(Mg, Hf) co-doped layered hexagonal AlN with 16.7% Mg and 16.7% Hf on the cation sites, layers held flat, Al₃₂Mg₈Hf₈N₄₈ SQS supercell, one configuration, coherent with wurtzite (0001) at +2% biaxial strain
functional: r2SCAN+rVV10
effective coordination number of N: 4.0
mean bond length of N: 1.941 Å

second intermediate of Zr-O bond cleavage by F⁻ in water, computed on the Zr(OH)₃-OZr(OH)₃ cluster model of ZrO₂, 1 further explicit water, etchant at 1 mol/L, a path on which the metal first binds the new group; at this point: with the bond whole and a new group other than water on the metal
functional: ωB97M-V/SMD//B3LYP-D4
Zr-O Wiberg bond order (bond to the leaving group): 0.47
intrinsic atomic orbital charge on the central Zr: 1.82 e
intrinsic atomic orbital charge on the leaving O: -0.84 e
Zr-F Wiberg bond order (new bond): 0.64

gallium arsenide, diffusion of gallium-site iron via gallium vacancies, path: the lowest for long-range travel, charge -3
functional: DFT (r2SCAN)
remark: this method missed its lab check
migration barrier at a hydrostatic volume change of -1.5%: 1.910 eV
migration barrier at a hydrostatic volume change of +1.5%: 1.915 eV
migration barrier at -2% biaxial strain in the (001) plane in the most favourable orientation: 1.803 eV
migration barrier at +2% biaxial strain in the (001) plane in the most favourable orientation: 1.813 eV
migration barrier at -1% strain under uniaxial stress along [110] in the most favourable orientation: 1.887 eV
migration barrier at +1% strain under uniaxial stress along [110] in the most favourable orientation: 1.878 eV

anatase TiO2 with 1 In for Ti and 1 F for O in 16 formula units, lowest arrangement found, stress-free, space group Pmm2
functional: DFT (LDA)
remark: not checked against measurements
computed band gap: 2.15 eV

α-cristobalite SiO₂(101) surface with 4.9 single silanol groups per nm², band of the antisymmetric deformation of CH3 bonded to N (11 modes per cell) at the reacting site after the step Hf-O-H* + Zr(NMe2)4 → Hf-O-Zr(NMe2)3* + HNMe2 (earlier: HfCl4 binds at O-H and loses Cl as HCl, then H2O replaces the grafted group's Cl with OH, releasing HCl (three times)), 1.6 nm² surface cell
functional: r2SCAN+rVV10
remark: such values missed their lab check in r2SCAN+rVV10; the product may have lower forms
harmonic wavenumber of the band's lowest mode: 1459 cm-1
harmonic wavenumber of the band's highest mode: 1514 cm-1

Ti2CN (space group I41/amd), Ta migration by the vacancy mechanism, an ordered alloy, on Ti's site, paired with a vacancy of Ti
functional: optB86b-vdW on r2SCAN geometries
remark: not checked against measurements
solute-vacancy binding energy (positive if they attract): 0.24 eV

As dangling bond (backed by two Ga and one As) with added OH near the interface of Al2O3 on As-terminated GaAs(001), in the GaAs layer, 1.2 Å from its lower arsenic-terminated (001) boundary with Al₂O₃ (interface 2)
functional: hybrid DFT (HSE06)
remark: one site in one model; the site was built around H, so may be tight; a lower structure may be missing; the passivant doesn't stay bonded at the defect; the defect moves or rebonds away from this site; its depth differs with its charge; not checked against measurements
binding energy (positive if bound) relative to a free OH radical (Fermi level at mid-gap of GaAs): 3.81 eV
binding energy (positive if bound) relative to a free OH radical (Fermi level at the CBM of GaAs): 4.43 eV

amorphous HfO₂ with a surface fluorine density of 6.7 nm⁻², surface Hf atom (bonded to 5 F and O, and to Cl of the adsorbate; 1.7 Å below the adsorbate-free surface's top heavy atom) beside reacted SiCl4 (split into Cl3Si (on O) and Cl (on Hf)), surface coverage 0.84 nm⁻²
functional: PBEsol ΔSCF on r2SCAN+rVV10 geometries
remark: its lab check passed, but had no case like this; one small patch, and a learned potential made the glass; the surface is metastable, as it has a lower form; other products may be lower; less sure for a transition metal in a compound
core-level Hf 4f7/2 binding-energy shift (relative to the substrate's own line): 1.07 eV

one Pt adatom on graphene stretched biaxially by 3%
functional: transition-state theory on PBEsol with r2SCAN+rVV10's prefactor
remark: the same calculation in r2SCAN+rVV10 missed its lab check on barriers
rate per path of hopping in the easiest direction (25 °C): 4.5e+09 s⁻¹
rate per path of hopping in the easiest direction (100 °C): 1.5e+10 s⁻¹
rate per path of hopping in the easiest direction (250 °C): 6.2e+10 s⁻¹

reactant complex of the gas-phase oxidative addition Pt(CH3)2(cod) + HBr → PtH(CH3)2(cod)Br, singlet; cod: 1,5-cyclooctadiene
functional: ωB97X-D3(BJ)
entropy at 298 K and 1 bar relative to the separated reactants: -131.6 J/(mol K)
total Hirshfeld charge on the first reactant's atoms: 0.08 e

freestanding Hf₀.₅Zr₀.₅O₂ membrane with (001) faces and 6 cation layers, derived from the polar oIII polymorph (Pca2_1), c polar axis, Hf and Zr ordered in alternate planes, 1×2 lateral cell, 2 pairs of OH⁻ (positive face) and H⁺ (negative face), 1 Ca at Hf sites plus 1 O vacancy per 53 Å² cell, dopants in the surface cation layer of the positive face
functional: r2SCAN on r2SCAN+rVV10 geometries
remark: not checked against measurements; includes a lasting rearrangement of the host; sensitive to the arrangement of H
change on doping in the vacuum-level step (polarization's positive face minus polarization's negative face): 0.84 eV

amorphous oxide with a metal composition of In:Ga:Zn = 3:2:1, O atom (neighbours Zn at 1.93 Å (which has 4 O), Zn at 1.96 Å (5 O), Zn at 1.97 Å (4 O), In at 2.08 Å (5 O)), melt-quench model no. 3, without defects
functional: DFT (r2SCAN)
remark: not checked against measurements; a learned potential made the glass
initial-state O 1s binding-energy shift (relative to its element's mean in the defect-free film): 0.31 eV

hexagonal Al₃Ir (space group P6₃/mmc), freestanding 1.94-nm-thick (101̄0)-oriented thin film, thickness 16 atomic layers, two Al-terminated surfaces, T = 300 K, I ∥ [12̄10], resolved by atomic-sphere weights
functional: DFT (r2SCAN)
remark: partly reconstructed from the ideal cut
share of the ballistic conductance (layer 1 from the top, Al): 5.3 %
share of the ballistic conductance (layer 2 from the top, Al/Ir): 12.0 %
share of the ballistic conductance (layer 3 from the top, Al/Ir): 12.6 %
share of the ballistic conductance (layer 4 from the top, Al): 2.4 %
share of the ballistic conductance (layer 5 from the top, Al/Ir): 6.5 %
share of the ballistic conductance (layer 6 from the top, Al/Ir): 5.4 %

cassiterite (tin dioxide), niobium substituting for tin adjacent to zinc substituting for tin, charge 0, spin 1/2, about Cs symmetry, nucleus: Zn with 5 O at 2.00 to 2.27 Å, part of the defect, 2.27 Å from the atom with the most spin
functional: PBEsol on HSE06 geometries
quadrupole coupling eQVzz/h of ⁶⁷Zn: 16.5 MHz
net spin on the atom (in its Voronoi cell): -0.004 electrons

gas-phase formation of NbH₄F and AlH₂F from NbH₃F₂ and AlH₃ via ligand exchange
functional: CCSD(T)//ωB97X-D3(BJ)
remark: not checked against measurements
reaction enthalpy at 298 K: 41.3 kJ/mol

TiO₂(001) (anatase, hydroxylated, terminal OH at 4.7 nm⁻²), Cl atom (in Cl3Ti; bonded to Ti, and to Ti of the surface) of the adsorbed product of the step O-H* + TiCl4 → O-TiCl3* + HCl, surface coverage 0.78 nm⁻²
functional: r2SCAN+rVV10
remark: the real surface's full reconstruction is left out; the product may have lower forms
height above the adsorbate-free surface's top heavy atom: 0.9 Å

ordered Hf₀.₅Zr₀.₅O₂ (space group Pc), scandium substituting for hafnium, polar orthorhombic phase, Hf and Zr in alternate (001) planes, charge 0, spin 1/2, about C1 symmetry, nucleus: O with 1 Sc at 2.16 Å, 1 Hf at 2.25 Å and 1 Zr at 2.27 Å, with the most spin
functional: hybrid DFT (HSE06)
remark: a lower, rearranged state exists
isotropic ¹⁷O hyperfine coupling a: -46.9 MHz
axial ¹⁷O hyperfine coupling b (A∥ = a + 2b): -123 MHz
quadrupole coupling eQVzz/h of ¹⁷O: -14.0 MHz
field-gradient asymmetry η: 0.05
net spin on the atom (in its Voronoi cell): 0.821 electrons
net s spin on the atom (in its PAW sphere): 0.012 electrons

a-InGaZnO₄ terminated by OH at an areal density of 6.9 nm⁻², band of the C-C stretch of CH3 bonded to C (mixed with the rock of CH3 bonded to C; antisymmetric N-C stretch of CH2 bonded to C and N; the higher in wavenumber of 2 such; one mode per cell) at the reacting site before the step O-SiH2(NEt2)* + H2O → O-SiH2(OH)* + HNEt2 (earlier: SiH2(NEt2)2 binds at O-H and loses NEt2 as HNEt2), 1.2 nm² surface cell
functional: r2SCAN+rVV10
remark: not checked against measurements; one small patch, and a learned potential made the glass
infrared intensity (per cell, field normal to the surface): 2.1 km/mol

isolated Mn adatom on the 4H SiC(0001) surface in which each top Si atom carries a single H, surface reaction allowed
functional: DFT-PBEsol
remark: the same calculation in r2SCAN+rVV10 missed its lab check; it reacts with the surface, and a lower structure may well be missing
binding energy against the free atom (positive if bound): 1.56 eV

gas-phase proton-transfer reaction SiCl(CH₃)(OCH₃)₂ + CH₃OH → SiCl(OCH₃)₃ + CH₄
functional: transition-state theory with Eckart tunneling on PBE0-D3(BJ)//ωB97X-D3(BJ)
remark: the same calculation in ωB97M-V missed its lab check on rates
log10 of the rate constant in cm³ molecule⁻¹ s⁻¹ (100 °C, high-pressure limit): -36.4
log10 of the rate constant in cm³ molecule⁻¹ s⁻¹ (200 °C, high-pressure limit): -32.1
log10 of the rate constant in cm³ molecule⁻¹ s⁻¹ (300 °C, high-pressure limit): -29.2
log10 of the rate constant in cm³ molecule⁻¹ s⁻¹ (400 °C, high-pressure limit): -27.1

thermal ALD of Mo on Mo(111) from MoF6, then N2H4, doses: 10 Pa for 2 s then 100 Pa for 10 s, with 5 s purges
functional: a mean-field microkinetic model on RPBE//rev-vdW-DF2 (worse than guessing on published processes)
remark: this model missed its lab check; saturation is unsure, as dense layers rebuild the surface; etching; that may be false, as this functional puts deposition too far uphill
net Mo growth per cycle (200 °C): -220 atoms/nm²
net Mo growth per cycle (300 °C): -130 atoms/nm²
net Mo growth per cycle (400 °C): -420 atoms/nm²

aqueous reaction of H₃PO₄ with SnF₃-NHSn(OH)₃ (a model cluster for the oxidised surface of tin nitride) that breaks the Sn–N bond, 3 additional explicit H₂O, etchant at 1 mol L⁻¹, path starting with binding of the new group at the metal center
functional: ωB97M-V/SMD//B3LYP-D4
remark: this method missed its lab check; the change with temperature is unreliable; the metal has fewer neighbors than in many solids, so may react far more easily than its film; the metal may hold too few waters; ωB97M-V's barriers on metals are below measured ones; forms with a further bridge, which can be much lower, were left out
Gibbs energy barrier at 80 °C (largest rise from the reactants or any minimum reached first): 88.4 kJ/mol
log10 of the Eyring rate per bond in s⁻¹ (80 °C, 1 mol/L of etchant): -0.2
Gibbs energy barrier at 160 °C (largest rise from the reactants or any minimum reached first): 89.8 kJ/mol
log10 of the Eyring rate per bond in s⁻¹ (160 °C, 1 mol/L of etchant): 2.1

gas-phase reaction MoOCl4 + C6H5OH → Mo(OC6H5)(OH)Cl4, second reactant: a molecular model of a phenolic hydroxyl; surface modeled: an oxidised carbon mask, or a resist
functional: r2SCAN-D4//ωB97X-D3(BJ)
remark: not checked against measurements
reaction enthalpy at 298 K: -5.1 kJ/mol

chlorine-on-oxygen substitutional defect in amorphous indium-gallium-zinc oxide (In:Ga:Zn molar ratio of 1:1:2), E_F at CBM, vs. ½Cl₂ and ½O₂, original O-site coordination: 1 Ga (1.88 Å) + 3 Zn (2.02, 2.07, 2.08 Å)
functional: DD-PBE0
remark: a learned potential made the glass; not checked against measurements; one site in one model; may include the glass's own relaxation
formation energy (charge +1): 1.93 eV

Ge(100)-(2×1), with one OH and one H on each dimer, and every OH on the same side of the row, band of the skeletal bend at Mo bonded to Cl and three O (mixed with the skeletal bend at Ge bonded to three Ge and O; the lower in wavenumber of 2 such; one mode per cell) at the reacting site after the step O-H* + MoO2Cl2 → O-MoO2Cl* + HCl, 1.3 nm² cell
functional: DFT-PBEsol
remark: not checked against measurements; the product may have lower forms
infrared intensity (per cell, field normal to the surface): 0.5 km/mol

Al(N(CH3)2)3 adsorbed on Al-terminated θ-CuAl2(001) precovered with 3.3 (Cp) per nm², supercell area of 1.83 nm²
functional: rev-vdW-DF2
longest Al-N bond length within the adsorbate: 1.82 Å
longest C-N bond length within the adsorbate: 1.45 Å

CH₃C* dissociation into CH₃* and C* on the Co/Si-terminated CoSi₂(110) surface
functional: optB88-vdW//rev-vdW-DF2
remark: the same calculation in rev-vdW-DF2 missed its lab check
activation barrier from the adsorbed reactant: 1.98 eV

hexagonal La2O3 (space group P-3m1), Hf on La's site next to interstitial H, charge 0, at a 4-fold site of O, Cs symmetry
functional: RPBE at r2SCAN's lattice
mean distance from H to 2 La neighbours (for the defect's H, 70-site cell, one k-point): 2.480 Å

Al₂O₃ (amorphous, 7.2 surface OH per nm²), Si atom (bonded to 2 H and 2 N) of intact adsorbed SiH2(NEt2)2, surface coverage 0.45 nm⁻²
functional: HSE06 ΔSCF on r2SCAN+rVV10 geometries
remark: not checked against measurements; one small patch, and a learned potential made the glass; the surface is metastable, as it has a lower form
core-level Si 2p3/2 binding-energy shift (relative to Si bonded to 2 H and 2 N in gaseous SiH2(NEt2)2): 0.35 eV

phosphorus on W sites in the tetragonal WSi₂(110) / Ta-terminated WC-type TaN(0001) coincidence interface, A = 0.71 nm² per solute, coincidence lattice of 4:9 surface meshes, azimuthal rotation 0.2°, TaN strained by 3.1% and 2.3%
functional: DFT-PBEsol
remark: not checked against measurements; an idealized interface, with no sites tried inside the TaN
segregation energy from a substitutional site in bulk WSi2 (negative if bound) (most stable site): -3.38 eV

adlayer of vtms on Al/Cu-terminated η2-CuAl(001) (axes b < c < a), 1.23 nm² cell, vtms: vinyltrimethylsilane, SiC5H12
functional: rev-vdW-DF2
remark: not checked against measurements
mean adsorption energy per adsorbate (negative if bound) (0.8 per nm²): -1.67 eV
mean adsorption energy per adsorbate (negative if bound) (1.6 per nm²): -1.68 eV
mean adsorption energy per adsorbate (negative if bound) (2.4 per nm²): -1.58 eV
mean adsorption energy per adsorbate (negative if bound) (3.2 per nm²): -1.20 eV

O diffusion along the coincidence interface of Ru(0001) with Si-terminated 3C-SiC(111), commensurate 4:3 interface supercell, rotated 30°, SiC strained 1.4%/1.4%
functional: DFT-PBEsol
remark: the same calculation in r2SCAN missed its lab check; an idealized interface
activation energy including any defect formation (along [2-1-10]): 1.42 eV
activation energy including any defect formation (along [01-10]): 1.42 eV
activation energy in the easiest direction minus the bulk's: 0.38 eV
activation energy in the easiest direction minus the bulk's, plus the segregation energy: -2.24 eV